Computed values

dissociation of adsorbed HCOOH into adsorbed CHOH and O on Mo(111); rev-vdW-DF2 (remark: not checked against measurements); reaction energy for separately adsorbed reactants and products -0.54 eV
the reaction CH3C(O)CCHC(CCH)CH(CH)CH2* → CH3C(O)CCHC(CCH)CH(C)CH2* + H* on Ru(10-15); rev-vdW-DF2 (remark: not checked against measurements); reaction energy for separately adsorbed reactants and products -0.22 eV
amorphous SiO2 surface bearing 4.1 Si-CH3 groups per square nanometer, etch step (*O)2Si(CH3)2 + HF(g) + HF(g) → (*O)2SiF(CH3) + CH4(g) + HF(g) (HF replacing CH3, with a second HF as the proton's relay), at the Si that starts bonded to O at 1.64, O at 1.65, C at 1.84 and C at 1.85 Å, whose 1.85 Å bond breaks, 1.45 nm² cell; HSE06-D3(BJ)//r²SCAN+rVV10 (remark: not checked against measurements; may include the release of crowding strain; one patch of a glass that a learned potential made; one site of one small amorphous model); net energy change from isolated reactants to isolated products -1.51 eV; ΔE (separated reactants → adsorbed products) -2.03 eV
elementary step SiClI2* + * → SiClI* + I* on TaSi2(10-12) with Si termination; r²SCAN+rVV10//rev-vdW-DF2 (remark: not checked against measurements; the surface itself rearranges); reaction energy for separately adsorbed reactants and products -0.51 eV
a-Al2O3 with an OH site density of 7.2 sites/nm², reaction O-H* + Si2H6 → O-SiH2(SiH3)* + H2, 1.11 nm² cell; optB88-vdW//r²SCAN+rVV10 (remark: not checked against measurements; includes a surface proton's move; one patch of a glass that a learned potential made; the slab has a lower form); ΔEr for forming the adsorbed products from the non-interacting reactants -0.62 eV; E(separated products) − E(separated reactants) -0.52 eV; overall reaction energy, separated reactants to separated products (annealed surface) -1.23 eV; energy of desorption of the volatile product 0.10 eV
(111)-oriented silicon in which every top surface atom carries one H atom, etch step (*Si)GeH2(OH) → *SiH + GeH(OH)(g) (GeH(OH) leaving), 1.15 nm² cell; r²SCAN+rVV10 (remark: this method missed its lab check on desorption); net energy change of the reaction ending in isolated products 1.49 eV; E_des of the gaseous product 0.38 eV
the reaction CH2CCHCCH2* → CH2CCHCCH* + H* on Si-terminated PtSi(011) (axes b < a < c); rev-vdW-DF2 (remark: not checked against measurements); reaction energy for separately adsorbed reactants and products -0.06 eV
W (110), bare, reaction PhPO3H2 → C6H6O3P* + H* (by C-H scission; PhPO3H2 = phenylphosphonic acid), 1.13 nm² cell; optB88-vdW//r²SCAN+rVV10 (remark: not checked against measurements); ΔEr for forming the adsorbed products from the non-interacting reactants -3.61 eV
model native oxide of W: a-WO3, 4.1 OH nm⁻², reaction Ru(dmpd)2 → C14H21Ru* + H* (by C-H scission; Ru(dmpd)2 = bis(2,4-dimethylpentadienyl)ruthenium), 1.46 nm² cell; r²SCAN+rVV10 (remark: not checked against measurements; one patch of a glass that a learned potential made); reaction energy to the adsorbed products relative to the separated reactants (annealed surface) 0.45 eV
the reaction CH3CH2CH2C* → CH3CH2CHC* + H* on Ru/Si-terminated CsCl-type RuSi(110); r²SCAN+rVV10//rev-vdW-DF2 (remark: not checked against measurements); reaction energy for separately adsorbed reactants and products -0.13 eV
the reaction CHCC* → CH* + C2* on Co/Si-terminated CoSi2(110); RPBE//rev-vdW-DF2 (remark: not checked against measurements); reaction energy for separately adsorbed reactants and products 0.43 eV
dissociation of adsorbed CH2CH2CH2C into adsorbed CHCH2CH2C and H on Ir(111); RPBE//rev-vdW-DF2 (remark: not checked against measurements); reaction energy for separately adsorbed reactants and products 0.15 eV